DFT results

Task: estimate the HSE06+D3 result for C₁₁H₂₄Cl₆In₂Te₂ in #2.
Answer: density 2.297 g cm⁻³, average nearest-neighbor distance 1.384 Å, unit-cell edge length a 6.690 Å, lattice parameter b 12.61 Å, lattice parameter c 14.73 Å and ⟨d⟩ from the In site to its 3 NNs 2.367 Å

Q: What does GGA-PBEsol give for strontium rhenium fluoride (SrReF₆) in #148?
A: The density is 3.988 g cm⁻³, the average nearest-neighbor distance is 2.009 Å, the unit-cell edge length a is 6.073 Å, the lattice parameter c is 15.17 Å and the ⟨d⟩ from the Sr site to its 6 NNs is 2.395 Å.

Q: What does GGA-PBEsol give for Pd₇Al intermetallic in #139?
A: The density is 11.15 g cm⁻³, the average nearest-neighbor distance is 2.701 Å, the unit-cell edge length a is 3.861 Å, the lattice parameter c is 15.42 Å and the ⟨d⟩ from the Pd site to its 12 NNs is 2.733 Å.

Q: What does r²SCAN give for ordered In₀.₇₅Al₀.₂₅B₂ in #191?
A: The density is 5.516 g cm⁻³, the average nearest-neighbor distance is 2.100 Å, the unit-cell edge length a is 3.068 Å, the lattice parameter c is 16.91 Å and the ⟨d⟩ from the In site to its 12 NNs is 2.916 Å.

Task: estimate the r²SCAN result for YSc2SiC in P4/mmm.
Answer: density 3.845 g cm⁻³, average nearest-neighbor distance 2.443 Å, unit-cell edge length a 4.455 Å, lattice parameter c 4.765 Å and ⟨d⟩ from the Si site to its 12 NNs 3.224 Å

Task: estimate the r²SCAN result for magnesium scandium chromium oxide (Mg₂ScCrO₆) in #12.
Answer: density 3.886 g cm⁻³, average nearest-neighbor distance 1.921 Å, unit-cell edge length a 8.976 Å, lattice parameter b 5.437 Å, lattice parameter c 5.082 Å and angle β between the conventional lattice vectors a and c 123.7 °

Q: What does r²SCAN give for Nb₂CoIrPd₈ intermetallic in #115?
A: The density is 11.37 g cm⁻³, the average nearest-neighbor distance is 2.662 Å, the unit-cell edge length a is 5.093 Å, the lattice parameter c is 7.252 Å and the ⟨d⟩ from the Pd site to its 6 NNs is 2.552 Å.

Task: estimate the GGA-PBEsol result for Ti₂MnPd₂CoAl₂ in #115.
Answer: density 7.394 g cm⁻³, average nearest-neighbor distance 2.588 Å, unit-cell edge length a 4.211 Å, lattice parameter c 6.033 Å and ⟨d⟩ from the Pd site to its 8 NNs 2.590 Å

Task: estimate the GGA-PBEsol result for wurtzite BeO.
Answer: density 3.014 g cm⁻³, average nearest-neighbor distance 1.646 Å, unit-cell edge length a 2.696 Å, lattice parameter c 4.378 Å and shortest Be nearest-neighbor distance 1.646 Å
When BeO (P63mc) is measured, the density is 3.03 g/cm³ (alpha, 300 K) and a = 2.698, c = 4.379 Å (wurtzite).

Task: estimate the r²SCAN result for Pt₅Cu₃ intermetallic in #166.
Answer: density 17.16 g cm⁻³, average nearest-neighbor distance 2.699 Å, unit-cell edge length a 5.449 Å, lattice parameter c 13.16 Å and ⟨d⟩ from the Cu site to its 12 NNs 2.712 Å

Task: estimate the GGA-PBEsol result for KGdSSe in #160.
Answer: density 4.705 g cm⁻³, average nearest-neighbor distance 2.905 Å, unit-cell edge length a 4.114 Å, lattice parameter c 22.21 Å and ⟨d⟩ from the Gd site to its 6 NNs 2.823 Å

Task: estimate the GGA-PBEsol result for zinc gold phosphide (ZnAu₅P) in #123.
Answer: density 15.12 g cm⁻³, average nearest-neighbor distance 2.652 Å, unit-cell edge length a 4.118 Å, lattice parameter c 7.000 Å and ⟨d⟩ from the Zn site to its 12 NNs 2.859 Å

Task: estimate the r²SCAN result for CsSn4Bi3 in P4/mmm.
Answer: density 6.885 g cm⁻³, average nearest-neighbor distance 3.167 Å, unit-cell edge length a 5.951 Å, lattice parameter c 8.410 Å and ⟨d⟩ from the Sn site to its 9 NNs 3.602 Å

Q: What does r²SCAN give for TiMo2SiN2 in P4mm?
A: The density is 6.782 g cm⁻³, the average nearest-neighbor distance is 2.221 Å, the unit-cell edge length a is 2.850 Å, the lattice parameter c is 8.920 Å and the mean radius of the first coordination shell around the titanium site is 2.194 Å.

Task: estimate the r²SCAN result for scandium tin oxide (Sc₂SnO) in #194.
Answer: density 5.567 g cm⁻³, average nearest-neighbor distance 2.447 Å, unit-cell edge length a 3.294 Å, lattice parameter c 14.26 Å and ⟨d⟩ from the Sn site to its 12 NNs 3.160 Å

Task: estimate the HSE06 result for barium thallium niobium oxide (Ba₂TlNbO₆) in #148.
Answer: density 7.504 g cm⁻³, average nearest-neighbor distance 2.163 Å, unit-cell edge length a 5.944 Å, lattice parameter c 14.49 Å and shortest Tl nearest-neighbor distance 2.238 Å